We ran DFT (r2SCAN) on rhombohedral Pt4Nd3 (R-3) and found that its states at the Fermi level per eV per atom of its element (Nd 5d) is 0.56 and its states at the Fermi level per eV per atom of its element (Pt 5d) is 0.11.